Relaxed structures from a DFT study of Ga on Al's site near the interface of amorphous Al2O3 on amorphous InGaZn4O7

They can include metastable forms and reference structures, such as a clean host or a free molecule. Learned potentials proposed many of the starting structures, and made any amorphous part.

A periodic cell (Al103Ga23In22O310Zn88), relaxed in HSE06:
546
Lattice="11 11 0 -11 11 0 0 0 25.5228" pbc="T T T"
Zn 3.571 4.416 0.032
Ga -7.37 12.341 0.019
Al 3.619 12.345 0.032
Zn 3.565 15.391 0.031
Zn 0.52 1.357 0.183
O -2.432 7.746 0.162
Zn 0.557 12.339 0.182
O -5.484 14.883 0.159
O 5.515 14.883 0.162
O -2.448 18.753 0.161
Al -0.317 4.597 0.331
Al -0.308 15.582 0.324
Zn 2.234 6.983 0.36
Zn -0.482 7.911 0.42
Zn -5.914 8.641 0.356
Zn 5.092 8.632 0.363
Zn 2.231 17.979 0.37
Zn -0.493 18.889 0.418
Ga -4.31 11.485 0.503
Ga 6.644 11.496 0.493
O -3.969 9.717 0.562
O 7.002 9.728 0.562
In -3.431 5.824 0.659
In -3.426 16.825 0.654
O 3.203 8.844 0.765
O -7.804 8.851 0.762
O 2.999 5.626 1.422
O -4.991 7.206 1.409
O 6.015 7.199 1.417
Zn -2.372 13.31 1.41
Zn 8.612 13.294 1.42
O 2.999 16.612 1.418
O -7.037 12.9 1.749
O 3.956 12.862 1.689
O -0.573 1.561 1.837
O -0.562 12.558 1.824
O -3.231 3.98 2.059
O -0.128 4.484 2.113
O 0.871 7.608 2.091
In -3.251 8.446 2.105
In 7.751 8.454 2.1
O -4.113 12.364 2.099
O 6.864 12.361 2.099
O -3.226 14.993 2.055
O -0.126 15.477 2.107
O 0.876 18.597 2.088
In -5.273 14.202 2.266
In 5.717 14.198 2.259
Zn 4.465 6.528 2.38
Zn 4.462 17.527 2.373
O -2.349 6.584 2.547
O -2.322 17.598 2.548
Zn 1.365 5.707 2.568
Zn -8.634 8.909 2.606
Zn 2.372 8.907 2.606
Zn 1.368 16.697 2.571
Zn -0.282 10.9 2.794
Zn 10.732 10.901 2.807
O -1.461 9.358 2.942
O -1.462 20.368 2.939
O -9.312 10.692 3.037
O 1.681 10.688 3.041
Ga 3.057 11.965 3.048
Ga -7.946 11.968 3.081
Zn 0.333 2.801 3.159
Zn 0.339 13.798 3.154
O 4.869 4.878 3.311
O 4.875 15.88 3.304
Zn -0.504 7.7 3.539
Zn -0.512 18.697 3.527
In -2.065 4.826 3.638
O -7.203 7.92 3.614
O 3.796 7.919 3.619
O -4.041 9.584 3.625
O 6.956 9.579 3.625
In -2.056 15.833 3.636
O 2.17 2.452 3.824
O 4.401 11.018 3.843
O 2.182 13.452 3.795
O -6.589 11.02 3.855
Zn 6.306 11.644 3.85
Zn -4.683 11.653 3.855
O 1.957 5.471 4.444
Zn -5.712 8.949 4.436
Zn 5.293 8.939 4.441
O -5.424 13.547 4.362
O 5.542 13.546 4.359
O 1.964 16.463 4.444
In 3.434 3.871 4.638
Ga -2.361 10.004 4.586
Ga 8.637 10.006 4.584
In 3.446 14.861 4.632
O -0.792 3.404 4.688
O -0.786 14.405 4.68
Zn -5.242 5.717 4.833
O -0.728 11.158 4.782
O 10.271 11.157 4.79
Zn -5.244 16.715 4.839
O 0.922 8.382 4.867
O 0.919 19.375 4.857
O -1.039 6.308 5.018
O -1.033 17.304 5.025
Zn 2.61 7.322 5.079
Zn 2.607 18.319 5.071
Zn -10.006 10.312 5.246
Zn 1.017 10.328 5.191
O -3.419 5.016 5.284
O 7.667 11.42 5.349
O -3.417 16.024 5.279
O -3.326 11.414 5.361
O -4.653 7.368 5.556
O 6.34 7.368 5.562
In 0.385 4.838 5.738
Zn -6.733 11.47 5.741
Zn 4.257 11.471 5.729
In 0.392 15.831 5.735
O -2.076 8.625 5.773
O -2.08 19.622 5.765
Ga -2.878 6.862 5.906
Zn -1.584 12.528 5.945
Zn 9.416 12.539 5.938
Ga -2.883 17.864 5.905
O -6.359 15.636 6.089
O 4.642 15.641 6.086
O -5.909 9.738 6.202
O 5.088 9.743 6.197
O -8.588 11.231 6.212
O 2.405 11.225 6.209
In -4.547 14.221 6.186
In 6.445 14.22 6.184
In -0.261 7.941 6.596
In -0.265 18.925 6.587
O 1.804 3.596 6.681
O 1.804 14.586 6.681
O 3.241 18.732 6.846
O 3.243 7.732 6.852
Zn -4.365 10.8 6.918
Zn 6.631 10.807 6.91
Zn 1.521 1.672 7.033
O -5.62 12.458 7.03
O 5.37 12.46 7.022
Zn 1.517 12.663 7.04
O -2.808 13.459 7.148
O 8.184 13.453 7.145
Zn -5.68 8.125 7.228
Zn 5.32 8.137 7.237
O 0.558 6.166 7.421
O 0.562 17.16 7.422
O 0.735 9.469 7.496
Zn -8.229 9.59 7.453
Zn 2.761 9.59 7.457
O 0.729 20.482 7.454
O -0.297 1.476 7.599
O -0.3 12.47 7.605
O -2.268 6.911 7.728
O -2.264 17.915 7.726
Zn 4.688 5.12 7.976
Zn 4.686 16.116 7.975
Zn 2.324 6.792 8.242
O -4.74 15.048 8.191
O 6.257 15.045 8.192
Zn 2.327 17.788 8.237
Ga 1.973 3.841 8.535
O -5.399 6.758 8.539
O 5.604 6.761 8.541
O -4.229 9.655 8.461
O 6.766 9.655 8.451
Ga 1.971 14.837 8.534
Zn -1.296 2.862 8.552
Zn -6.761 12.188 8.585
Zn 4.237 12.185 8.582
Zn -1.295 13.863 8.556
Zn 0.042 21.832 8.645
Zn 0.039 10.832 8.657
Zn -3.687 5.632 8.835
Zn -4.004 13.371 8.807
Zn 6.995 13.37 8.806
Zn -3.687 16.634 8.838
O -7.163 10.305 8.926
O 3.836 10.303 8.926
O -8.44 13.126 8.9
O 2.56 13.124 8.904
Zn -0.748 5.725 8.964
Zn -0.747 16.724 8.963
O 3.119 5.128 9.119
In -2.667 8.517 9.139
In 8.328 8.52 9.135
O 3.118 16.125 9.119
O -2.208 4.471 9.347
O 0.4 4.017 9.43
O 0.399 15.014 9.431
O -2.208 15.475 9.351
O -1.494 10.128 9.709
O 9.51 10.126 9.698
O 2.362 7.741 9.865
O -5.313 12.41 9.94
O 5.686 12.407 9.937
O 2.358 18.747 9.854
Zn -5.291 10.247 10.099
Zn 5.706 10.245 10.097
O -2.438 13.048 10.085
O 8.563 13.045 10.081
O -0.542 7.126 10.279
O -9.824 10.965 10.254
O 1.175 10.968 10.264
O -0.538 18.125 10.278
O -3.456 7.096 10.416
Zn -5.465 7.281 10.402
Zn 5.534 7.28 10.404
O -3.455 18.099 10.415
In -8.146 9.616 10.694
In 2.851 9.615 10.695
Ga -2.432 11.377 10.831
Ga 8.572 11.373 10.824
In -8.854 12.691 10.982
In 2.147 12.693 10.986
Ga -2.573 3.68 11.113
Ga 1.097 7.265 11.075
Ga -2.574 14.684 11.115
Ga 1.101 18.265 11.07
Zn 3.475 5.106 11.239
O -6.233 8.846 11.244
O 4.766 8.847 11.244
Zn 3.478 16.105 11.237
Zn 0.41 4.402 11.396
Zn -0.213 9.973 11.408
O -3.823 10.399 11.385
O 7.183 10.389 11.373
Ga -5.595 13.475 11.401
Ga 5.408 13.471 11.4
O -4.391 14.895 11.367
O 6.61 14.891 11.364
Zn 0.409 15.405 11.395
Zn -0.21 20.97 11.402
O -7.296 14.182 11.499
O 3.708 14.182 11.504
Zn -2.012 6.96 11.735
Zn -2.01 17.96 11.731
O -7.519 11.317 11.825
O 3.483 11.317 11.824
O -1.4 4.934 11.851
O -6.049 6.146 11.949
O 4.95 6.146 11.95
O -1.398 15.937 11.854
O 1.207 19.815 12.049
O 1.712 5.771 12.059
O 1.203 8.816 12.051
O 1.716 16.774 12.058
O 0.732 2.656 12.159
O -1.203 11.432 12.177
O 9.799 11.428 12.17
O 0.733 13.661 12.163
O -1.588 8.656 12.658
O -1.585 19.654 12.656
Zn -4.526 5.298 12.784
Zn -4.528 16.301 12.788
O -2.534 2.635 12.896
O -2.535 13.64 12.899
Zn -6.261 7.856 12.983
Zn 4.734 7.855 12.983
Zn -3.247 9.589 13.036
Zn 7.753 9.585 13.031
Ga -0.807 1.973 13.126
O -5.371 12.637 13.14
O 5.631 12.632 13.138
Ga -0.808 12.979 13.129
Al -6.884 11.539 13.424
Al 4.116 11.538 13.424
O -2.998 6.241 13.619
O -2.999 17.242 13.62
Zn 0.029 8.584 13.701
Zn 0.031 19.583 13.699
Zn -1.331 5.286 13.804
Zn -1.331 16.293 13.806
O 3.012 7.538 13.89
O 3.017 18.542 13.89
Al 2.013 6.075 14.042
Al 2.02 17.079 14.038
O -4.656 8.331 14.112
O 6.344 8.334 14.105
Ga -3.883 13.424 14.121
Ga 7.12 13.417 14.119
Zn -6.69 14.255 14.093
Zn 4.313 14.255 14.083
Zn 1.566 2.697 14.156
O 2.73 4.434 14.24
O 0.23 6.675 14.24
Zn 1.569 13.7 14.155
O 2.736 15.439 14.24
O 0.238 17.675 14.248
O -6.769 9.993 14.345
O 4.229 9.992 14.344
O -7.815 12.665 14.291
O 3.187 12.667 14.29
O -4.815 15.068 14.346
O 6.189 15.065 14.343
O 0.193 1.253 14.431
O -0.451 3.743 14.399
O 0.195 12.258 14.432
O -0.452 14.748 14.401
O -3.784 10.641 14.621
O 7.218 10.641 14.616
O 1.244 9.639 14.849
O 1.245 20.636 14.847
Al -3.43 7.319 14.978
Al -8.139 8.929 14.954
Al 2.859 8.926 14.952
Al -3.437 18.32 14.979
Al -5.207 9.766 15.26
Al 5.793 9.766 15.256
Al -10.628 11.007 15.568
Al 0.372 11.011 15.568
O -1.963 7.836 15.848
O -3.202 12.891 15.775
O 7.801 12.886 15.773
O -1.975 18.835 15.856
O 4.34 5.686 16.017
O 1.823 6.007 15.998
O -1.282 10.43 15.967
O 9.72 10.426 15.969
Al -2.871 11.184 15.991
Al 8.13 11.18 15.989
O 4.355 16.692 16.018
O 1.844 17.018 16.003
Al -0.235 3.783 16.116
Al 0.192 6.711 16.062
Al -0.23 14.784 16.117
Al -5.106 15.779 16.062
Al 5.899 15.774 16.059
Al 0.211 17.712 16.07
Al 2.961 4.437 16.156
O -4.171 6.371 16.24
O -6.409 14.243 16.169
O 4.592 14.244 16.165
Al 2.974 15.437 16.153
O -4.204 17.381 16.227
O 1.496 3.26 16.27
O 1.501 14.265 16.267
O -0.902 5.426 16.587
O -7.818 8.422 16.598
O 3.181 8.414 16.594
O -5.67 11.165 16.564
O 5.333 11.165 16.558
O -0.883 16.43 16.598
O -4.647 8.898 16.704
O 6.353 8.9 16.701
O -3.607 4.154 16.978
Al -1.267 8.969 16.969
O -3.599 15.166 16.978
Al -1.27 19.966 16.973
O 0.331 8.191 17.07
O -10.084 11.543 17.069
O 0.907 11.552 17.069
Al -6.159 12.783 17.122
Al 4.844 12.782 17.115
O 0.332 19.195 17.073
O -1.148 2.878 17.245
O -1.15 13.891 17.248
Al 3.506 6.49 17.409
Al 3.501 17.494 17.404
Al 1.62 2.005 17.541
Al -2.466 5.378 17.532
Al 1.624 13.008 17.537
Al -3.037 13.546 17.525
Al 7.966 13.539 17.524
Al -2.44 16.365 17.548
O -3.264 11.004 17.731
O 7.737 11.002 17.73
Al -4.585 7.459 17.799
Al 6.417 7.454 17.789
Al 1.921 8.651 17.832
Al 1.923 19.658 17.838
O 3.067 4.726 17.941
O 3.289 12.534 17.943
O 3.072 15.729 17.937
Al -4.92 10.244 17.98
Al 6.081 10.241 17.976
O -7.713 12.535 17.953
O -4.83 13.343 18.211
O 6.171 13.335 18.208
O -5.986 6.567 18.438
O 5.018 6.561 18.437
O -3.227 6.601 18.573
O 2.417 7.196 18.625
O -3.222 17.593 18.561
O 2.412 18.197 18.627
O -1.515 9.431 18.668
O -1.511 20.433 18.673
O 2.215 10.036 18.835
O 1.091 2.944 18.933
O -8.784 10.037 18.851
O 1.095 13.946 18.929
Al -0.806 3.079 19.097
O -1.84 4.577 19.085
O -5.013 8.822 19.081
O 5.99 8.818 19.078
O -2.207 12.897 19.081
O 8.791 12.896 19.083
Al -0.801 14.075 19.102
O -1.832 15.577 19.103
Al -2.059 11.138 19.234
Al 8.94 11.137 19.236
Al 3.329 11.337 19.246
O -5.91 11.133 19.327
O 5.087 11.126 19.322
Al -7.671 11.34 19.259
Al 2.508 4.188 19.496
Al 2.513 15.188 19.491
Al -5.264 14.098 19.724
Al 5.741 14.097 19.718
O -4.551 4.691 20.05
O 1.131 5.302 20.066
Al -2.819 5.624 20.145
Al -5.811 5.93 20.074
Al 5.187 5.932 20.076
O 0.732 8.413 20.142
Al -0.994 8.503 20.059
O -7.058 14.106 20.114
O 3.946 14.106 20.103
O -4.553 15.692 20.055
O 1.136 16.294 20.072
Al -2.825 16.628 20.148
Al -0.994 19.509 20.068
O 0.731 19.412 20.158
Al 2.026 6.961 20.33
O -0.325 11.252 20.258
O 10.677 11.253 20.267
Al 2.027 17.958 20.334
Al -9.818 10.146 20.433
Al 1.179 10.146 20.416
O -1.661 6.993 20.459
O -1.68 18.005 20.461
O 3.567 5.577 20.633
Al -5.953 8.636 20.567
Al 5.049 8.641 20.566
O -3.239 10.808 20.553
O 7.759 10.809 20.556
O 3.571 16.572 20.633
O -8.547 11.416 20.801
O 2.447 11.419 20.783
O -0.482 3.036 20.936
Al -4.889 11.342 20.86
Al 6.106 11.342 20.854
O -0.469 14.025 20.939
O -7.68 8.326 20.975
O 3.32 8.334 20.97
O -5.096 13.064 21.148
O 5.907 13.064 21.141
O -5.142 7.151 21.186
O 5.856 7.153 21.186
Al 0.557 4.369 21.411
Al 0.57 15.356 21.419
O -1.478 9.184 21.638
O -1.477 20.19 21.648
Al -0.259 1.435 21.661
O -5.696 9.981 21.654
O 5.305 9.983 21.656
Al -0.25 12.424 21.662
Al 4.262 13.628 21.841
Al -6.737 13.625 21.852
O 2.174 3.776 22.03
O -2.623 5.543 22.014
O 2.188 14.757 22.034
O -2.626 16.544 22.018
O 1.835 6.649 22.13
O 1.841 17.633 22.134
Al -1.966 7.292 22.181
Al -2.586 10.486 22.219
Al 8.409 10.491 22.224
Al -1.976 18.29 22.186
O -10.051 10.076 22.371
O 0.949 10.075 22.352
Al 3.277 5.335 22.499
O -1.758 12.125 22.52
O 9.236 12.13 22.523
Al 3.284 16.327 22.501
Al -8.654 11.324 22.592
Al 2.352 11.319 22.572
Al -8.012 8.057 22.743
Al 2.981 8.067 22.738
O -7.038 12.147 22.787
O 3.962 12.145 22.762
O -6.287 15.08 22.813
O 4.715 15.073 22.815
O 1.062 1.631 22.917
O 1.071 12.615 22.924
O -0.215 4.811 22.959
O -3.36 7.92 23.002
O 7.631 7.928 23.003
O -4.153 11.319 22.98
O 6.839 11.324 22.992
O -0.214 15.808 22.956
Al -5.018 7.204 23.076
Al 5.974 7.212 23.076
O -6.781 6.814 23.155
O 4.212 6.822 23.154
Al -2.049 4.586 23.34
O -0.559 7.491 23.262
Al -2.043 15.582 23.336
O -0.563 18.482 23.258
Al -0.38 9.305 23.36
Al -5.921 10.544 23.376
Al 5.07 10.566 23.377
O -3.443 14.376 23.397
O 7.556 14.378 23.4
Al -0.391 20.298 23.361
O -7.735 9.837 23.48
O 3.259 9.848 23.475
Al -3.094 12.656 23.54
Al 7.901 12.658 23.546
Al 0.825 6.361 23.646
Al 0.824 17.351 23.645
Al 1.614 3.287 23.75
Al 1.648 14.263 23.761
O -2.032 9.938 23.883
O 8.959 9.944 23.888
Al -4.959 15.214 23.997
Al 6.041 15.211 24
O 2.267 5.107 24.074
O -5.235 8.851 24.078
O 5.755 8.864 24.08
O 2.277 16.082 24.077
O -4.459 5.869 24.208
O 1.942 7.873 24.209
O -4.464 16.875 24.208
O 1.947 18.854 24.209
Al -3.29 8.874 24.542
Al 7.694 8.886 24.542
O -8.005 13.79 24.735
O 3.014 13.732 24.756
Al -8.898 9.554 24.982
Al 2.122 9.573 24.991
O 0.371 3.174 25.084
O -1.928 4.749 25.119
O 0.3 9.537 25.07
O -5.898 11.352 25.077
O 5.048 11.411 25.074
O 0.392 14.161 25.084
O -1.922 15.741 25.117
O 0.284 20.499 25.07
O -2.959 12.473 25.263
O 8.019 12.471 25.269
O 0.345 6.16 25.415
O 0.347 17.148 25.411
O -8.902 11.304 25.457
O 2.175 11.318 25.495
